crystal  space group  case  method  remark  result
Pd<sub>2</sub>Si  P-62m  point defect Cl<sub>i</sub>, HCl/H<sub>2</sub> atmosphere at 1 bar per gas, in the absence of compound formation  PBEsol on rescaled r2SCAN geometries  not checked against measurements  log10 of the solubility in Cl atoms per host atom (100 °C) -52.0; log10 of the solubility in Cl atoms per host atom (400 °C) -31.1; log10 of the solubility in Cl atoms per host atom (800 °C) -21.4
Ni<sub>2</sub>Si  Pnma  point defect Cl<sub>i</sub>, at 1 bar Cl<sub>2</sub>, assuming no compound formation  r2SCAN meta-GGA  not checked against measurements; the small cell strains the interstitial, raising its energy  log10 of the solubility in Cl atoms per host atom (100 °C) -86.8; log10 of the solubility in Cl atoms per host atom (400 °C) -50.4; log10 of the solubility in Cl atoms per host atom (800 °C) -33.5
IrO<sub>2</sub>  P4<sub>2</sub>/mnm  point defect Cl<sub>i</sub>, Cl_O plus the kicked-out O atom, p_HCl = p_H<sub>2</sub> = 1 bar, competing compounds not considered  RPBE on rescaled r2SCAN geometries  not checked against measurements  log10 of the solubility in Cl atoms per host atom (100 °C) -101.1; log10 of the solubility in Cl atoms per host atom (400 °C) -58.1; log10 of the solubility in Cl atoms per host atom (800 °C) -38.0
NbB2  P6/mmm  interstitial Cl, under 1 bar each of HCl and H2, if no compound forms  PBEsol on rescaled r2SCAN geometries  not checked against measurements; the real crystal is probably full of vacancies, unlike this ideal one; the small cell strains the interstitial, raising its energy  log10 of the solubility in Cl atoms per host atom (100 °C) -167.7; log10 of the solubility in Cl atoms per host atom (400 °C) -95.4; log10 of the solubility in Cl atoms per host atom (800 °C) -61.9
Nb  Im-3m  Cl at a vacancy trap site, equilibrium vacancies, 1 bar HCl + 1 bar H<sub>2</sub>, compound formation excluded  r2SCAN meta-GGA  not checked against measurements  log10 of the solubility in Cl atoms per host atom (100 °C) -29.3; log10 of the solubility in Cl atoms per host atom (400 °C) -18.0; log10 of the solubility in Cl atoms per host atom (800 °C) -12.6
CoSi  P2<sub>1</sub>3  point defect Cl<sub>i</sub>, HCl/H<sub>2</sub> atmosphere at 1 bar per gas, in the absence of compound formation  PBEsol on rescaled r2SCAN geometries  not checked against measurements; the small cell strains the interstitial, raising its energy  log10 of the solubility in Cl atoms per host atom (100 °C) -129.6; log10 of the solubility in Cl atoms per host atom (400 °C) -74.3; log10 of the solubility in Cl atoms per host atom (800 °C) -48.5
Ag  Fm-3m  Cl trapped at a vacancy, vacancies in equilibrium, under 1 bar of Cl2, if no compound forms  r2SCAN+rVV10 on rescaled r2SCAN geometries  not checked against measurements  log10 of the solubility in Cl atoms per host atom (400 °C) -2.6; log10 of the solubility in Cl atoms per host atom (800 °C) -2.9
W  Pm-3n  Cl at a vacancy trap site, most stable of the inequivalent W sites, vacancies equilibrated, in HCl/H<sub>2</sub> at 1 bar each, assuming no compound precipitates  r2SCAN+rVV10 on rescaled r2SCAN geometries  not checked against measurements  log10 of the solubility in Cl atoms per host atom (100 °C) -76.9; log10 of the solubility in Cl atoms per host atom (400 °C) -44.6; log10 of the solubility in Cl atoms per host atom (800 °C) -29.5